amorphous SiO2 on amorphous InGaZnO4 (model 2), O vacancy with added Cl (charge +1; 0.4 Å into the amorphous SiO2 from the interface; nearest its centre are Cl at 0.0 Å, Si at 2.1 Å and In at 2.6 Å) in a stack by PBEsol on HSE06 geometries (remark: atoms' shifts narrowly missed their lab check; one small model of the interface; includes a wider rearrangement of the stack) -> initial-state Zn 2p XPS shift produced by the defect at a single atomic site 3.5 Å from its center 0.25 eV, initial-state O 1s XPS shift produced by the defect at a single atomic site 3.6 Å from its center 0.74 eV, initial-state O 1s XPS shift produced by the defect at a single atomic site 3.7 Å from its center 0.10 eV, initial-state Zn 2p XPS shift produced by the defect at a single atomic site 3.7 Å from its center 0.37 eV